Computed values

When the (110) surface of pyrite-type GeN₂ in Pa3̄ (9.9 Å thin film) is calculated with WC (remark: doubtful: it includes the strain energy of another functional's geometry), the surface energy is 2.61 J/m2.

We ran WC on the (010) surface of RbBeCl₃ in Cmc2₁ (20.6 Å thin film) (remark: doubtful: it includes the strain energy of another functional's geometry) and found that its surface energy is 0.09 J/m2.

We ran LDA on the (100) surface of HfCuSi₂ in P4/nmm (3.7 Å thin film) (remark: doubtful: it includes the strain energy of another functional's geometry) and found that its surface energy is 1.90 J/m2.

When the (112̄0) surface of InAlBP₃ in P3m1 (7.4 Å thin film) is calculated with PBEsol, the surface energy is 0.47 J/m2.

When the (010) surface of Mg2Ir3Zn3 in Amm2 (5.9 Å film) is calculated with HSE06 (remark: doubtful: it includes the strain energy of another functional's geometry), the surface energy is 1.64 J/m2.

We ran HSEsol on the (110) surface of WCu₄Al₃ in P4/mmm (5.8 Å thin film) (remark: doubtful: it includes the strain energy of another functional's geometry) and found that its surface energy is 1.59 J/m2.

When the (101̄0) surface of YbCuBi in P6₃mc (7.9 Å thin film) is calculated with PBEsol, the surface energy is 1.08 J/m2.

We ran HSE06 on the (112̄0) surface of BaZn₂Sb₂ in P3̄m1 (4.5 Å thin film) (remark: doubtful: it includes the strain energy of another functional's geometry) and found that its surface energy is 0.37 J/m2.

When the (112̄0) surface of ScZrN₂ in R3̄m (9.6 Å thin film) is calculated with r2SCAN, the surface energy is 3.03 J/m2.

We ran r2SCAN on the (110) surface of CaMgY2 in P4/mmm (7.9 Å film) and found that its surface energy is 0.85 J/m2.

When the (101) surface of CaFe₂Si₂ in I4/mmm (7.2 Å thin film) is calculated with HSE06 (remark: doubtful: it includes the strain energy of another functional's geometry), the surface energy is 1.47 J/m2.

When the (101̄1) surface of HfNiSi in R3̄m (3.5 Å thin film) is calculated with r2SCAN, the surface energy is 1.96 J/m2.

We ran PBEsol on the (001) surface of simple cubic Po (9.9 Å thin film) and found that its surface energy is 0.24 J/m2.

When the (010) surface of alpha-HfSb₂ (11.2 Å thin film) is calculated with MACE-MPA-0 (machine-learned potential), the surface energy is 0.63 J/m2.

We ran PBEsol on the (110) surface of Ba₄MgIn in P4/mmm (6.0 Å thin film) and found that its surface energy is 0.42 J/m2.

We ran HSE06 on the (010) surface of HfNbCoSi₂ in C2/m (3.8 Å thin film) (remark: doubtful: it includes the strain energy of another functional's geometry) and found that its surface energy is 2.64 J/m2.

When the (101) surface of ScCr2Ga4 in I4/mmm (3.9 Å film) is calculated with r²SCAN+rVV10 (remark: doubtful: it includes the strain energy of another functional's geometry), the surface energy is 1.53 J/m2.

When the (100) surface of KMnCl3 in P4/mbm (3.4 Å film) is calculated with BEEF-vdW (remark: not the ground state; doubtful: it includes the strain energy of another functional's geometry), the surface energy is 0.25 J/m2.

When the (010) surface of Pb₃CdSeTe₃ in Amm2 (13.2 Å thin film) is calculated with HSE06 (remark: doubtful: the cell's symmetry or starting geometry may have kept it from a lower structure), the surface energy is 0.39 J/m2.

When the (101̄0) surface of AgAlSe₂ in R3̄m (6.4 Å thin film) is calculated with LDA (remark: doubtful: it includes the strain energy of another functional's geometry), the surface energy is 0.38 J/m2.

We ran HSE06 on the (001) surface of WMo₂O₆ in P4₂/mnm (8.1 Å thin film) (remark: doubtful: it includes the strain energy of another functional's geometry) and found that its surface energy is 1.20 J/m2.

When the (112̄0) surface of SrNiTeO₆ in P312 (5.0 Å thin film) is calculated with LDA+U+SOC (remark: doubtful: it includes the strain energy of another functional's geometry), the surface energy is 1.32 J/m2.

When the (100) surface of RuB2 in Pmmn (8.6 Å film) is calculated with WC (remark: doubtful: it includes the strain energy of another functional's geometry), the surface energy is 2.82 J/m2.

We ran CHGNet 0.3.0 (machine-learned potential) on the (11-20) surface of LaCo2 in P6/mmm (5.8 Å film) and found that its surface energy is 1.02 J/m2.